[HSEsol] Li₂Zn₂AsP (P4̄m2): calculated band gap = 1.38 eV
[B3LYP] HfGeSi₄N₈ (R3m): calculated band gap = 3.39 eV